When orthorhombic La4Ni3Si [No. 25] is calculated with DFT (r2SCAN), the shear modulus is 17.3 GPa, the Young's modulus is 47.5 GPa, the Poisson ratio is 0.37, the density is 6.77 g/cm³, the hydrostatic bulk modulus is 61.8 GPa and the universal anisotropy index is 0.84.